the Bethe-Salpeter equation (on r2SCAN's bands, from HSE06's gap) gives Sr2CuO2Cl (space group R-3m) (gap: HSE06) a photon energy of the first bright exciton (counted from HSE06's gap) of 2.97 eV.